Task: estimate the r²SCAN result for a neutral Ir-on-In antisite in HfIrIn (P-62m) (27-atom cell).
Answer: near-Fermi-level density of states (DOS, window half-width ≈ 0.4 eV) 0.513 states/eV per atom

Q: What does PBEsol give for TiNiSi-type AlPdY?
A: The near-Fermi-level density of states (DOS, window half-width ≈ 0.4 eV) is 0.537 states/eV per atom.

Task: estimate the r²SCAN+rVV10 result for substitutional scandium on the molybdenum site (Sc_Mo) (site 1 of 3) in Mo3S7SnTe (P3m1, No. 156) (1 in 9).
Answer: near-Fermi-level density of states (DOS, window half-width ≈ 0.4 eV) 0.158 states/eV per atom

Task: estimate the HSE06 result for AuLa2Pt4Sn3 (P-4m2, No. 115).
Answer: near-Fermi-level density of states (DOS, window half-width ≈ 0.4 eV) 0.498 states/eV per atom

Q: What does EV93 give for Fe2Ni5Pd (Pbam, No. 55)?
A: The near-Fermi-level density of states (DOS, window half-width ≈ 0.4 eV) is 0.803 states/eV per atom, the spin polarization near the Fermi level is -64.81 % and the maximum atom-resolved spin moment is 3.026 μ_B.

Task: estimate the r²SCAN result for a neutral boron monovacancy (V_B) in B6HfSc2 (P6/mmm, No. 191) (27-atom cell).
Answer: near-Fermi-level density of states (DOS, window half-width ≈ 0.4 eV) 0.293 states/eV per atom

Q: What does r²SCAN+D3(BJ)+SOC give for a neutral molybdenum antisite on the vanadium site (Mo_V) in C2Ga2Mo3V (P3m1, No. 156) (32-atom cell)?
A: The near-Fermi-level density of states (DOS, window half-width ≈ 0.4 eV) is 0.555 states/eV per atom.

Q: What does PBEsol give for substitutional aluminum on the platinum site (Al_Pt) (11-fold site) in Ge3LaPt6Si (P-6m2, No. 187) (1 in 18)?
A: The near-Fermi-level density of states (DOS, window half-width ≈ 0.4 eV) is 0.409 states/eV per atom.

Task: estimate the HSE06 result for substitutional tin on the magnesium site (Sn_Mg) in Mg2NiPd (P4/mmm, No. 123) (1 in 16).
Answer: near-Fermi-level density of states (DOS, window half-width ≈ 0.4 eV) 0.276 states/eV per atom

Q: What does OFR2 give for Pd6AgBi (P4/mmm)?
A: The near-Fermi-level density of states (DOS, window half-width ≈ 0.4 eV) is 0.779 states/eV per atom.

Task: estimate the HSE12 result for the neutral oxygen self-interstitial (O_i) in BiCu6O8 (Fm-3m, No. 225) (30-atom cell).
Answer: near-Fermi-level density of states (DOS, window half-width ≈ 0.4 eV) 0.355 states/eV per atom

Q: What does r²SCAN+SOC give for substitutional cadmium on the palladium site (Cd_Pd) (site 1 of 2) in D022 NbPd3 (I4/mmm, No. 139) (1 in 27)?
A: The near-Fermi-level density of states (DOS, window half-width ≈ 0.4 eV) is 0.494 states/eV per atom.

Q: What does MVS give for Bi3Sb3Te8 (C2/m, No. 12)?
A: The near-Fermi-level density of states (DOS, window half-width ≈ 0.4 eV) is 0.361 states/eV per atom.

Task: estimate the BEEF-vdW result for substitutional barium on the calcium site (Ba_Ca) in CaIn4MgNi2 (Amm2, No. 38) (1 in 4).
Answer: near-Fermi-level density of states (DOS, window half-width ≈ 0.4 eV) 0.428 states/eV per atom

Q: What does r²SCAN give for substitutional sodium on the hafnium site (Na_Hf) (8-fold site) in Hf5Si3 (P-31m, No. 162) (1 in 30)?
A: The near-Fermi-level density of states (DOS, window half-width ≈ 0.4 eV) is 0.471 states/eV per atom.

Q: What does BEEF-vdW give for substitutional sodium on the calcium site (Na_Ca) (20-fold site) in Au7Ca3Pd2 (C2/m, No. 12) (1 in 9)?
A: The near-Fermi-level density of states (DOS, window half-width ≈ 0.4 eV) is 0.370 states/eV per atom.

Q: What does r²SCAN give for substitutional iron on the molybdenum site (Fe_Mo) (15-fold site) in Mo4Ni3 (Cmmm, No. 65) (1 in 16) (remark: doubtful: the cells may be in different spin or electronic states, so their differences needn't come from the stated change)?
A: The near-Fermi-level density of states (DOS, window half-width ≈ 0.4 eV) is 0.953 states/eV per atom.

Q: What does r²SCAN give for Fe2Hf3Se4Ti3Zr6 (P31m, No. 157)?
A: The near-Fermi-level density of states (DOS, window half-width ≈ 0.4 eV) is 0.722 states/eV per atom and the mixing enthalpy with respect to P31m Hf3Zr3FeSe2 and P31m Zr3Ti3FeSe2 is 30.79 meV per atom.

Q: What does r²SCAN give for a neutral scandium antisite on the bismuth site (Sc_Bi) in Ba4Bi3O12Sc (Im-3m, No. 229) (40-atom cell)?
A: The near-Fermi-level density of states (DOS, window half-width ≈ 0.4 eV) is 0.067 states/eV per atom.

Task: estimate the HISS result for the neutral titanium self-interstitial (Ti_i) in NTi6 (P-31m, No. 162) (28-atom cell).
Answer: near-Fermi-level density of states (DOS, window half-width ≈ 0.4 eV) 0.471 states/eV per atom

Task: estimate the HSE12 result for Al3HfNi4 (R-3m, No. 166).
Answer: near-Fermi-level density of states (DOS, window half-width ≈ 0.4 eV) 0.338 states/eV per atom

Task: estimate the r²SCAN result for Ir substituting for Co in MgCoGe (P4/nmm) (1 in 8).
Answer: near-Fermi-level density of states (DOS, window half-width ≈ 0.4 eV) 0.500 states/eV per atom

Task: estimate the PBEsol result for substitutional chlorine on the selenium site (Cl_Se) (site 4 of 4) in CrSe4Ta2Te2 (P3m1, No. 156) (6.25% Cl).
Answer: near-Fermi-level density of states (DOS, window half-width ≈ 0.4 eV) 0.560 states/eV per atom and maximum atom-resolved spin moment 0.000 μ_B

Q: What does HISS give for a neutral titanium monovacancy (V_Ti) (next to 4 Ge and 6 Si) in Ge2Si6TaTi3 (C222, No. 21) (48-atom cell)?
A: The near-Fermi-level density of states (DOS, window half-width ≈ 0.4 eV) is 0.217 states/eV per atom.